Computed values

When Li3Cd2SbO6 (Fddd, No. 70) is calculated with r2SCAN meta-GGA, the compression modulus is 105 GPa.
When Lu6Nb3C8 (P1, No. 1) is calculated with r2SCAN meta-GGA, the site magnetic moment (max.) is 0.03 Bohr magnetons and the absolute value of the spin polarization at EF is 4 %.
We ran r2SCANh on ZnBe2Te3 (Cc, No. 9) and found that its calculated direct band gap is 3.26 eV, its calculated Eg^SOC is 2.58 eV, its ρ_calc is 5.29 g/cm³ and its formation energy with respect to competing phases is 11 meV/atom.
When the (104) face of Mn3Co4Al (I4/mmm, No. 139) is calculated with r2SCAN meta-GGA, the work function is 4.26 eV.
We ran r2SCAN+U on Na2Mn2Si2O7 (P2_1/c, No. 14) and found that its heat of formation is -2.58 eV/atom.
When Ni2Pt2Zn3Ge (P4/mmm, No. 123) is calculated with r2SCAN meta-GGA, the compression modulus is 177 GPa.
When CuHgBe2GaTe5 (P21) is calculated with HSE06 hybrid DFT, the calculated direct band gap is 1.59 eV and the calculated Eg^SOC is 1.33 eV.
We ran r2SCAN meta-GGA on LaPd3S4 (Pm-3n, No. 223) and found that its cell volume per atom is 19.4 Å³/atom.
We ran r2SCAN+U on Ca2MnMoO6 (P2_1/c, No. 14) and found that its cell volume per atom is 11.9 Å³/atom.
We ran r2SCAN meta-GGA on the (001) face of ScTiNiSi2 (C2/m, No. 12) (NSP calculation) and found that its E_surf is 1.59 J/m2.
When Fe10Pt17Al3 (P-1, No. 2) is calculated with r2SCAN meta-GGA, the cell volume per atom is 14.3 Å³/atom.
When PrMo6S8 (R-3, No. 148) is calculated with r2SCAN meta-GGA, the heat of formation is -1.08 eV/atom.